Computed values

Task: estimate the DFT (r2SCAN) result for an O vacancy near the interface of SiO2 on polar GaN surfaces (3.0 Å into the amorphous SiO2 from interface 1, the Ga face, (0001), of GaN against SiO2, total charge 0, reaction: among the atoms of Si-Si + a free H atom, a step that breaks Ga-O and forms Si-H) (remark: one path at one site in one model; the start was held apart, and is no minimum; not checked against measurements).
Answer: reactant-state energy relative to the neutral site and a H atom in vacuum -1.24 eV